First-principles data

interstitial O near the interface of amorphous HfO2 on amorphous SiO2, 3.4 Å into the amorphous HfO2 from interface 2, bonded to 2 O at charge +2, bonded to 4 Hf at charge -2 by HSE06 (remark: one site in one model; this method missed its lab check) => A_iso(17O) of the atom with the highest spin population, q = -1 -56.3 MHz
near-interfacial V_O defect with one N atom added, a-Al2O3 on a-InGaZnO4, 6.6 Å into the amorphous InGaZnO4 from interface 2 by HSE06 (remark: one site in one model; includes a wider rearrangement of the stack; its depth differs with its charge; not checked against measurements) => binding energy of N relative to a free N atom (positive if bound), charge state +1 before and after binding 2.65 eV
(Nd, Al) co-substituted perovskite SrTiO3 (1 Nd on Sr sites and 1 Al on Ti sites per 8 formula units), one quasi-random cell, stress-free, space group P1, pseudocubic axes a ≤ b ≤ c by PBEsol on r2SCAN+rVV10 geometries (remark: this method missed its lab check) => high-frequency dielectric constant along a 5.93, high-frequency dielectric constant along b 5.98, ε^∞_cc 5.98
rutile GeO2 [P42/mnm], Cr on Ge's site, charge +1, spin 1/2, about D2h symmetry, nucleus: O with 1 Cr at 1.84 Å and 2 Ge at 1.90 to 1.96 Å, 1.84 Å from the atom with the most spin, mean of 4 alike by r2SCAN on HSE06 geometries (remark: in a test radical the isotropic part was over 25% off the all-electron value) => isotropic ¹⁷O hyperfine constant A_iso 6.90 MHz, ¹⁷O anisotropic hfi parameter (A∥ − a)/2 9.85 MHz
bare TiN (100) substrate, surface Ti atom (bonded to H and 5 N; level with the adsorbate-free surface's top heavy atom) beside the adsorbed product of the step NH3 → NH2* + H* (NH3 dissociates at a bond to H), coverage 0.86 per nm² by PBEsol ΔSCF on r2SCAN+rVV10 geometries (remark: its lab check passed, but had no case like this; the program warned about the relaxation's electronic state; its calibration, in a metal, may not carry over; the product may have lower forms) => Ti 2p3/2 binding energy (referenced to the Fermi level, calibrated to one measured line) 454.86 eV
uncovered (111) face of platinum, N atom (bonded to 3 H, and to Pt of the surface) of intact adsorbed NH3, coverage 0.94 per nm² by r2SCAN ΔSCF on r2SCAN+rVV10 geometries (remark: not checked against measurements) => E_B(N 1s) + Φ(adsorbate-free surface) − E_B(N 1s of N bonded to 3 H in gas-phase NH3) 0.36 eV, nitrogen 1s chemical shift (initial-state part, relative to nitrogen bonded to 3 H in NH3 vapour, after adding the work function of the surface without adsorbates) 4.06 eV, final-state (FS) term of the N 1s CLS (ref. N bound to 3 H in NH3 gas, adsorbate-free surface WF added) -3.70 eV
oxygen interstitial close to the amorphous Al2O3/amorphous SiO2 interface, 4.7 Å into the amorphous Al2O3 from interface 1, bonded to 2 Al + 1 O at charge +1, bonded to 3 Al at charge -2, Fermi level at the VBM of amorphous Al2O3, against O2 molecules by r²SCAN (remark: one site in one model; includes a wider rearrangement of the stack; the defect moves or rebonds away from this site; not converged with the cell's size; its depth differs with its charge; not checked against measurements) => E^f (q = -2) 2.32 eV
bare Ru(0001), Al atom (bonded to N, and to 3 Ru of the surface) of intact adsorbed AlH3(NMe3), coverage 0.99 per nm² by r2SCAN+rVV10 => Al-N bond distance 1.98 angstrom, Al–Ru(surf) bond length 2.42 angstrom, height h above the top non-H atom of the adsorbate-free slab 1.8 angstrom
Ge–O bond cleavage in Ge(OH)-OGeOH (a cluster model of GeO) by H2O2 in aqueous solution with the reagent's O–O bond left intact, 3 further explicit waters, etchant at 1 mol/L, associative path by PBE0-D3(BJ)/SMD//B3LYP-D4 (remark: this method missed its lab check) => reactant-complex free energy at 25 °C, referenced to the free reactants 24.7 kJ mol⁻¹, ΔG of the first intermediate (adduct) vs. separated reactants at 25 °C -8.1 kJ mol⁻¹, Gibbs free energy of TS2 (3 H transfers) relative to the separated reactants at 25 °C 17.8 kJ mol⁻¹, ΔG of the second intermediate vs. separated reactants (adduct, 25 °C) 5.6 kJ mol⁻¹, G(product complex) − G(separated reactants) at 25 °C -1.7 kJ mol⁻¹
gaseous Se(NEt2)(OH)⁻, doublet, anion of: (diethylamido)(hydroxo)selenium by ωB97X-D3(BJ) => zero-point vibrational energy 4.086 eV
zinc and germanium co-doped GaN, rocksalt phase, at 25% and 25% of the cation sites, respectively, stress-free, one quasi-random Ga24Zn12Ge12N48 cell by r2SCAN+rVV10 (remark: not checked against measurements) => a-axis length 4.227 angstrom
solution-phase equilibrium [Bi(C6H5O2)(H2O)7]²⁺ ⇌ [Bi(C6H4O2)(H2O)3]⁺ + H⁺ + 4 H2O (solvent: water), ligand, in any protonation state: catecholate by PBE0-D3(BJ)/SMD//B3LYP-D4 with 12 explicit outer waters (remark: the same calculation in ωB97M-V/SMD missed its lab check; the method's mean absolute error on like measurements is 2.2 log units) => negative base-10 logarithm of the acid dissociation constant at 25 °C -5.9
amorphous Ga2O3, Ga atom (with a share of the trapped electrons; neighbours O at 1.82, 1.92 and 1.95 Å; nearest metal Ga at 2.33 Å; 3.89 Å from the defect) at interstitial H (charge -1; as a hydroxyl; nearest metals Ga at 2.5 Å, Ga at 2.5 Å, Ga at 2.8 Å, Ga at 2.9 Å and Ga at 3.1 Å) by r2SCAN ΔSCF (remark: not checked against measurements; a learned potential made the glass; metals trap two of the electrons; without the cell's charged background, about 0.2 eV higher per unit of positive charge) => Ga 2p core-level shift (CLS) from the mean Ga binding energy in the pristine film -0.60 eV
a-In–Ga–Zn–O with cation ratio In:Ga:Zn = 2:1:3, O vacancy with one H 2.1 Å away (charge 0; as H on metal; the missing O was bonded to 2 In, 1 Ga and 1 Zn; the metals nearest to the vacant site are In at 1.7 Å, In at 1.8 Å, Ga at 2.5 Å, Zn at 2.6 Å and Zn at 3.2 Å) by r²SCAN (remark: not checked against measurements; a learned potential made the glass; this form is never the stable one in HSE06) => standard deviation of the full EPR spectrum due to In, Ga and H hyperfine splittings 264.2 mT, standard deviation of the complete electron paramagnetic resonance line shape from hyperfine coupling to all indium, gallium and hydrogen nuclei but the single largest contributor 145.6 mT, effective fraction of the ~160-atom cell over which the spin is delocalised (participation ratio) 0.061
aqueous cleavage of the Si-N bond of Si(OSi(OH)3)(OH)2-NHSiH3 (a cluster model of nitride with silica on it) by water (helped by NH3), 3 further explicit waters, etchant at 1 mol/L, associative path by r2SCAN-D4/SMD//B3LYP-D4 (remark: this method missed its lab check; ωB97M-V's Si-N barriers are far below those from measured etch rates) => ΔG‡ at 25 °C (maximum rise in G from the reactants or any prior minimum) 42.3 kJ mol⁻¹, per-bond log10 TST rate (rate in s⁻¹) for 1 M etchant at T = 25 °C 5.4
an extra Bi atom in amorphous Ru37Ta37N26, relaxed from the largest voids, mean over sites by r²SCAN (remark: a learned potential made the glass) => QTAIM charge of Bi at the equilibrium position -0.27 e, atomic volume of Bi at its relaxed site from Bader analysis 24.4 Å^3, magnetic moment on Bi at its relaxed site 0 μB, nearest-neighbor distance of Bi in the relaxed structure 2.68 angstrom
loss of one Cr atom from Cr(C6H6) to give C6H6 in the gas phase by r2SCAN-D4//ωB97X-D3(BJ) (remark: not checked against measurements) => bond dissociation energy (BDE) at 0 K 0.27 eV
α-quartz O2Si [P3221], F interstitial defect (F(i)), net spin 0 μB at charge +1 and 1 μB at charge 0, in a metastable form at charge +1 by DD-r2SCAN (remark: the same atoms are lower as another defect) => configuration coordinate displacement ΔQ for the +1/0 transition 7.17 amu^½ Å, maximum atomic displacement between charge states +1 and 0 0.89 angstrom
hydroxylated (0001) surface of α-Al2O3 at a bridging OH coverage of 15.3 nm⁻², gain peak (mostly the O-H stretch of weakly hydrogen-bonded OH bonded to two Al) in the infrared difference spectrum (after less before, reacting groups only, field normal to the surface, 20 cm-1 line width) of the step O-MoCl4* + H2O → O-MoCl3(OH)* + HCl (earlier: MoCl5 binds at O-H and loses Cl as HCl), 1.4 nm² cell by r2SCAN+rVV10 (remark: such values missed their lab check in r2SCAN+rVV10; the product may have lower forms) => harmonic normal-mode frequency 3797 cm⁻¹
bare monoclinic HfO2(-111), band of the Mo-Cl stretch of Cl bonded to Mo (one mode per cell) at the reacting site after the step MoCl5 → MoCl4* + Cl*, 1.3 nm² cell by rev-vdW-DF2 (remark: not checked against measurements; the product may have lower forms) => surface-normal component of the infrared intensity per cell 55 km/mol
aqueous-phase reaction [SiF3(SiH2BH3)]⁻ + H2O → [SiH3(BH3)]⁻ + SiF3(OH), undissociated molecules at 1 mol/L in pure water, no explicit solvent by r2SCAN-D4/SMD//B3LYP-D4 (remark: checked against only a few measurements) => free energy of reaction ΔG_r (T = 25 °C) -94.9 kJ mol⁻¹
dissociation of adsorbed H2 into 2 adsorbed H on Al/Sc-terminated Al3Sc(111) precovered with N(CH3)2 at 4.3 per nm², 1.16 nm² cell by optB88-vdW//rev-vdW-DF2 (remark: not checked against measurements) => surface reaction energy ΔE, each adsorbate in its own cell -0.28 eV
second transition state in the aqueous cleavage of the Ge-Ge bond of GeH2(OH)-GeH3 (a cluster model of germanium) by water (helped by H3PO4), 3 further explicit waters, etchant at 1 mol/L, direct path with no adduct; at this point: H transfer by ωB97M-V/SMD//B3LYP-D4 => intrinsic atomic orbital (IAO) charge on the Ge center 1.18 e, IAO charge on the leaving Ge -0.26 e
second intermediate in the aqueous cleavage of the B-O bond of B(OH)F-OSi(OH)3 (a cluster model of borosilicate glass) by F⁻ with NH4⁺, 3 further explicit waters, etchant at 1 mol/L, its parts already together, associative path; at this point: adduct by B3LYP-D4/C-PCM => B–O(leaving group) distance 1.533 angstrom